Calculated properties

## Hf2RuRh [P4/mmm, tetragonal], (1,1) superlattice
LDA results
enthalpy of formation: -0.81 eV atom⁻¹

## ZrNbAl [P4/nmm, tetragonal]
PBEsol results
enthalpy of formation: -0.28 eV atom⁻¹

## SrMgNiPdSi2 [P2/c, monoclinic], (2,2) superlattice
PBEsol results
enthalpy of formation: -0.61 eV atom⁻¹

## IrRhCo8 [P21/m, monoclinic], (2,2) superlattice
PET-OMat-S (machine-learned potential) results
enthalpy of formation: 0.04 eV atom⁻¹

## Ta4WRu3 [P4/mmm, tetragonal]
PET-MAD-S 1.6 (machine-learned potential) results
enthalpy of formation: -0.32 eV atom⁻¹

## PdPtSi [P63mc]
PBEsol results
enthalpy of formation: -0.72 eV atom⁻¹

## Y3Sc3Zn2N2 [R-3m, rhombohedral], (2,2) superlattice
r2SCAN results
enthalpy of formation: -0.99 eV atom⁻¹

## iridium oxide [Pa-3, cubic]
r2SCAN results
enthalpy of formation: -0.86 eV atom⁻¹
experiment: IrO2 (P42/mnm): formation enthalpy = -57.4 kcal/mol (298 K)